Calculated properties

Task: estimate the SCAN result for AlTe (space group Fm-3m) (+1.5% uniaxial strain along [001]).
Answer: density of states N(E) averaged over approximately E_F ± 0.2 eV 0.421 states/eV per atom, mean Fermi speed 10.24 10⁵ m/s, strain-induced change in total energy 1.425 meV/atom and applied uniaxial stress (σ > 0 for tension) 1.367 GPa

Task: estimate the DFT (LDA) result for 1T-PdSe2.
Answer: density of states N(E) averaged over approximately E_F ± 0.2 eV 0.415 states/eV per atom and mean Fermi speed 5.999 10⁵ m/s

Task: estimate the SCAN result for BaAu2Ga (space group #166).
Answer: density of states N(E) averaged over approximately E_F ± 0.2 eV 0.376 states/eV per atom and mean Fermi speed 8.152 10⁵ m/s

Task: estimate the PBEsol+D3 result for ordered GeS0.5Te1.5 (space group #8) (-0.8% biaxial strain parallel to (001)).
Answer: density of states N(E) averaged over approximately E_F ± 0.2 eV 0.187 states/eV per atom

Q: What does LAK give for TiCu2Ga (space group #216)?
A: The density of states N(E) averaged over approximately E_F ± 0.2 eV is 0.491 states/eV per atom and the mean Fermi speed is 4.043 10⁵ m/s.

Q: What does DFT (PBEsol) give for InCrO2 (space group #166) (+1% biaxial strain parallel to (11-20))?
A: The density of states N(E) averaged over approximately E_F ± 0.2 eV is 0.366 states/eV per atom, the mean Fermi speed is 2.546 10⁵ m/s, the largest on-site spin moment is 2.458 Bohr magnetons, the strain-induced change in total energy is 2.154 meV/atom and the mean in-plane stress (negative in compression) is 2.573 GPa.

Task: estimate the DFT (r2SCAN) result for NbRuPdCu (space group #47).
Answer: density of states N(E) averaged over approximately E_F ± 0.2 eV 0.256 states/eV per atom, mean Fermi speed 4.633 10⁵ m/s, free-carrier plasma energy averaged over all directions 3.464 eV and orientationally averaged ρλ figure of merit 24.17 10⁻¹⁶ Ω m²

Task: estimate the DFT (PBEsol) result for Ba2CdIn (space group #225).
Answer: density of states N(E) averaged over approximately E_F ± 0.2 eV 0.742 states/eV per atom and mean Fermi speed 4.865 10⁵ m/s

Task: estimate the rev-vdW-DF2 result for Nb5Si (space group #65).
Answer: density of states N(E) averaged over approximately E_F ± 0.2 eV 0.869 states/eV per atom

Q: What does r2SCAN+rVV10 give for In2B2PSb3 (space group P3m1)?
A: The density of states N(E) averaged over approximately E_F ± 0.2 eV is 0.155 states/eV per atom.

Task: estimate the DFT (LDA) result for V2CoC (space group #160) (at the lattice parameters of V2IrC).
Answer: density of states N(E) averaged over approximately E_F ± 0.2 eV 0.946 states/eV per atom, mean Fermi speed 2.102 10⁵ m/s, degree of spin polarisation around E_F -4.20 % and largest on-site spin moment 0.588 Bohr magnetons

Task: estimate the hybrid DFT (HSE06) result for Pt2Ge3S2Se3 (space group #160) (at 0.5 GPa).
Answer: density of states N(E) averaged over approximately E_F ± 0.2 eV 0.213 states/eV per atom

Task: estimate the DFT (PBEsol) result for HgCu4 (space group #87) (ε_[110] = -1%, uniaxial).
Answer: density of states N(E) averaged over approximately E_F ± 0.2 eV 0.286 states/eV per atom, strain-induced change in total energy 0.323 meV/atom and applied uniaxial stress (σ > 0 for tension) -0.634 GPa

Q: What does hybrid DFT (HSE06) give for LaWF6 (space group Fm-3m) (on the lattice of ScWF6)?
A: The density of states N(E) averaged over approximately E_F ± 0.2 eV is 1.198 states/eV per atom.

Task: estimate the rev-vdW-DF2 result for BaGe2 (space group #166).
Answer: density of states N(E) averaged over approximately E_F ± 0.2 eV 0.225 states/eV per atom and mean Fermi speed 4.088 10⁵ m/s

Task: estimate the optB88-vdW result for LaFeGe3 (space group #107).
Answer: density of states N(E) averaged over approximately E_F ± 0.2 eV 0.537 states/eV per atom